Simulation summary

According to HISS, substitutional magnesium (Mg_Ga) near the interface in an amorphous Al2O3-on-InGaZnO4 stack, both layers amorphous (0.2 Å into the amorphous InGaZnO4 from interface 2, at a site bonded to 5 O, Fermi level at the VBM of amorphous InGaZnO4, against hcp Mg and α-Ga) (remark: one site in one model; a hybrid's energy for a metal is a doubtful reference; not checked against measurements) has a ΔEf, charge state +1 of -3.08 eV, a ΔEf, charge state 0 of -0.56 eV and a ΔEf, charge state -1 of 1.56 eV.
At the r2SCAN level, a Si vacancy near the interface of SiO2 on relaxed Si0.75Ge0.25(001) (7.9 Å into the Si0.75Ge0.25 from interface 1, at a site bonded to 1 Ge + 3 Si, Fermi level at the VBM of Si0.75Ge0.25, against Si) (remark: one site in one model; not checked against measurements) shows a ΔEf, charge state +2 of 4.35 eV, a ΔEf, charge state +1 of 3.91 eV, a ΔEf, charge state 0 of 3.76 eV and a ΔEf, charge state -2 of 4.51 eV.
At the RPBE//rev-vdW-DF2 level, Ni(EtCp) adsorbed on Ni/Si-terminated NiSi(111) precovered with 1.3 (EtCp) per nm² (supercell area of 1.54 nm²) (remark: the same calculation in rev-vdW-DF2 missed its lab check on clean surfaces) shows an energy of formation from Ni(s), CH4(g) and H2(g) of 7.48 eV.
According to r2SCAN, Cl interstitial in amorphous In-Ga-O (In:Ga = 3:1) (where at charge -1 it settles as chloride, Cl forming 2.56 Å and 2.60 Å bonds to In, Fermi level at the bottom of the conduction band, ½Cl2 as the reference state) (remark: a learned potential made the glass; not checked against measurements; one site in one model) has a ΔEf (charge -1) of -0.22 eV.
According to r2SCAN, Si2N2O/Si(001) interface with a nearby oxygen vacancy (d = 2.7 Å into a-Si2N2O from interface 1, 2 Si nearest neighbors, EF − EV(Si) = 0, O2-molecule chemical potential) (remark: one site in one model; the defect moves or rebonds away from this site; not checked against measurements) has a ΔEf, charge state 0 of 4.85 eV.
At the r2SCAN+rVV10//rev-vdW-DF2 level, CH3O adsorbed on Ru(0001) precovered with 1.3 cod per nm² (1.59 nm² cell, cod: 1,5-cyclooctadiene) (remark: the same calculation in rev-vdW-DF2 missed its lab check on clean surfaces) shows a formation energy taking CH4(g), H2O(g) and H2(g) as reference states of 0.46 eV.
At the HISS level, a-La2O3/a-HfO2 interface with a nearby oxygen vacancy (d = 2.2 Å from interface 2 into a-HfO2, local coordination 4 × Hf, EF = EV (a-La2O3), μ ref. O2 molecule) (remark: one site in one model; not checked against measurements) shows a ΔEf, charge state +1 of 2.89 eV, a ΔEf, charge state 0 of 6.67 eV, a ΔEf, charge state -1 of 11.31 eV and a ΔEf, charge state -2 of 15.96 eV.
At the r2SCAN level, oxygen at an interstitial site near the junction of monoclinic-phase ZrO2(001) and amorphous SiO2 (2.4 Å into the monoclinic ZrO2 from interface 1, bonded to 1 O at charge +2, bonded to 1 Si + 1 Zr at charge -2, Fermi level at the VBM of monoclinic ZrO2, against O2 molecules) (remark: one site in one model; includes a wider rearrangement of the stack; the defect moves or rebonds away from this site; not converged with the cell's size; its depth differs with its charge; not checked against measurements) shows a ΔEf, charge state +2 of -2.00 eV.
At the r2SCAN+rVV10//rev-vdW-DF2 level, Ti(CH2) adsorbed on Si/Ti-terminated C54-TiSi2(131) (axes a < b < c) (remark: the same calculation in rev-vdW-DF2 missed its lab check) shows an energy of formation from Ti(s), CH4(g) and H2(g) of 0.65 eV.
According to DD-PBE0, O interstitial in amorphous Ga-Zn-O (Ga:Zn = 5:1) (where the defect of charge 0 is a peroxide species, first O coordinated to Ga at 1.98 Å and Zn at 2.02 Å, second to Ga at 1.89 Å and Zn at 2.06 Å, EF at the bottom of the conduction band, with respect to 1/2 O2) (remark: a learned potential made the glass; not checked against measurements, and a related check on crystals missed; one site in one model) has a ΔEf (charge -2) of -3.38 eV.
At the HISS level, interstitial carbon close to the interface of SiO2 with the (1-100) face of 4H-SiC (5.1 Å into the amorphous SiO2 from interface 2, bonded to 1 O + 1 Si at charge +2, bonded to 1 O + 2 Si at charge -2, Fermi level at the VBM of 4H-SiC, against graphite) (remark: one site in one model; not checked against measurements) shows a ΔEf, charge state +1 of 2.52 eV.
At the r2SCAN+rVV10//rev-vdW-DF2 level, CF2C(O)CHC(CF3)O adsorbed on Al/Cu-terminated η2-CuAl(001) (axes b < c < a) (remark: the same calculation in rev-vdW-DF2 missed its lab check; some starts fell apart, so it may be short-lived) shows an E_f (vs. H2O(g), CH4(g), HF(g), H2(g)) of 7.46 eV.
According to HISS, substitutional silicon (Si_Ga) near the interface in an amorphous HfO2-on-InGa3Zn2O8 stack, both layers amorphous (0.6 Å into the amorphous InGa3Zn2O8 from interface 2, at a site bonded to 4 O, Fermi level at the VBM of amorphous InGa3Zn2O8, against Si and α-Ga) (remark: one site in one model; a hybrid's energy for a metal is a doubtful reference; not checked against measurements) has a ΔEf, charge state +1 of -5.62 eV.
At the r2SCAN level, substitutional tantalum (Ta_Hf) near the interface in an amorphous HfO2-on-InGaZn4O7 stack, both layers amorphous (0.8 Å into the amorphous HfO2 from interface 1, at a site bonded to 5 O, Fermi level at the VBM of amorphous InGaZn4O7, against bcc Ta and hcp Hf) (remark: one site in one model; includes a wider rearrangement of the stack; not checked against measurements) shows a ΔEf, charge state +1 of -0.96 eV.
At the HSE06 level, interstitial hydrogen near the interface of SiO2 with Si0.5Ge0.5(001) pseudomorphically strained to Si (1.1 Å into the amorphous SiO2 from interface 2, bonded to 2 Si at charge +1, bonded to 1 Si at charge -1, Fermi level at the VBM of Si0.5Ge0.5, against H2 molecules) (remark: one site in one model; its depth differs with its charge; not checked against measurements) shows a ΔEf, charge state +1 of 1.00 eV.
At the HISS level, O interstitial near the Si(001) interface with HfO2 (0.9 Å into the Si from interface 2, the lower (001) face of Si against HfO2, bonded to 2 Si at charge 0, bonded to 2 Si at charge -2, Fermi level at the VBM of Si, against O2 molecules) (remark: one site in one model; the defect moves or rebonds away from this site; not checked against measurements) shows a ΔEf, charge state -2 of -0.12 eV.